First-principles data

| Compound | Space group | Functional | Magnetization M [μB per atom] |
|---|---|---|---|
| ordered MnSe0.5Te0.5 | No. 187 | revPBE | 0.0 |